Q: What does HISS give for silicon incorporated on the carbon sublattice (next to 3 Ta and 3 V) in TaVCrC2 (R3m) (1/14 substitution)?
A: The N(E) within ~0.4 eV of EF is 0.343 states/eV per atom.